How well do first-principles methods describe Tm (P63/mmc)?

Lattice constant a: calculated: DFT (PBE) 3.652 Å | expt.: 3.54 Å (hcp, 298 K); 3.538 Å (hcp, 298 K)
Net moment: calculated: DFT (r2SCAN) 1.095 μB/atom; DFT (PBE) 1.034 μB/atom; WC 1.064 μB/atom | expt.: 7.14 μB (saturation moment per atom, extrapolated to 0 K); 7.12 μB (saturation moment per atom, observed saturation moment)
Lattice constant c: calculated: DFT (PBE) 5.929 Å | expt.: 5.551 Å (hcp, 298 K); 5.555 Å (hcp)